Calculations on AlFeMnW (F$\bar{4}$3m, no. 216) (under biaxial strain of +1% in the (001) plane) with SevenNet-0 (machine-learned potential) (remark: without LO-TO splitting) yield an ω$_{max}$(Γ) of 338 cm⁻¹.